DFT results

Crystal, Space group, Theory, Result
BaSrTa2O7, #71, r2SCAN + spin-orbit coupling, SOC-induced valence-band spin splitting 0.00 meV; valence-band spin-splitting coefficient α 0.00 eV Å; SOC-induced conduction-band spin splitting 0.00 meV; spin-splitting parameter α of the conduction band 0.00 eV Å
C5H5AgClN5O4, #2, r2SCAN + spin-orbit coupling, SOC-induced valence-band spin splitting 0.00 meV; valence-band spin-splitting coefficient α 0.00 eV Å; SOC-induced conduction-band spin splitting 0.00 meV; spin-splitting parameter α of the conduction band 0.00 eV Å
CsLaMgTe3, Cmcm, r2SCAN + spin-orbit coupling, SOC-induced valence-band spin splitting 0.00 meV; valence-band spin-splitting coefficient α 0.00 eV Å; SOC-induced conduction-band spin splitting 0.00 meV; spin-splitting parameter α of the conduction band 0.00 eV Å
CdTcO4Cl, C2/m, r2SCAN + spin-orbit coupling, SOC-induced valence-band spin splitting 0.00 meV; valence-band spin-splitting coefficient α 0.00 eV Å; SOC-induced conduction-band spin splitting 0.00 meV; spin-splitting parameter α of the conduction band 0.00 eV Å
Rb6Si10O23, #38, r2SCAN + spin-orbit coupling, SOC-induced valence-band spin splitting 2 meV; SOC-induced conduction-band spin splitting 0.00 meV
BiSbI6, #5, r2SCAN + spin-orbit coupling, SOC-induced valence-band spin splitting 15 meV; valence-band spin-splitting coefficient α 0.23 eV Å; SOC-induced conduction-band spin splitting 20 meV; spin-splitting parameter α of the conduction band 0.16 eV Å
ordered ZnBr0.5Cl1.5, #25, r2SCAN + spin-orbit coupling, SOC-induced valence-band spin splitting 1 meV; SOC-induced conduction-band spin splitting 0.00 meV; spin-splitting parameter α of the conduction band 0.06 eV Å
CsKNaCl3, #11, r2SCAN + spin-orbit coupling, SOC-induced valence-band spin splitting 0.00 meV; valence-band spin-splitting coefficient α 0.00 eV Å; SOC-induced conduction-band spin splitting 0.00 meV; spin-splitting parameter α of the conduction band 0.00 eV Å